Computed values

When OH adsorbed on the Mo(110) surface precovered with 8.9 × 10^14 Cl atoms/cm² (slab cell with a surface area of 1.12 nm²) is calculated with rev-vdW-DF2 (remark: the layer rearranges into a higher form than its reference, and a lower one may exist), the net Bader charge of the adsorbate is -0.59 e, the adsorption-induced work function change is -0.03 eV and the highest harmonic vibrational frequency of the adsorbate is 3539 cm⁻¹.
When SiHSiH adsorbed on the Ru (101̄5) facet is calculated with rev-vdW-DF2 (remark: an adsorbate has partly split), the net Bader charge of the adsorbate is 0.59 e, the adsorption-induced work function change at a coverage of one adsorbate per 1.35 nm² is 0.05 eV and the highest harmonic vibrational frequency of the adsorbate is 2069 cm⁻¹.